Calculated properties

Task: estimate the r2SCAN result for ZrCuSiAs (space group #129).
Answer: W_adh with Zn(0001) (DFT, r²SCAN) 1.53 J/m^2

Q: What does r2SCAN give for Mo2AsP3 (space group Cm)?
A: The W_adh with Zn(0001) (DFT, r²SCAN) is 0.63 J/m^2 and the adhesion-to-cohesion ratio for contact with zinc (0001) at the r²SCAN level is 0.804.

Q: What does r2SCAN give for HfCuGeAs (space group #129)?
A: The W_adh with Zn(0001) (DFT, r²SCAN) is 1.27 J/m^2.

Q: What does r2SCAN give for ZrCuGeAs (space group #129)?
A: The W_adh with Zn(0001) (DFT, r²SCAN) is 1.42 J/m^2.

Task: estimate the r2SCAN result for WAlSi (space group #153).
Answer: W_adh with Zn(0001) (DFT, r²SCAN) 2.30 J/m^2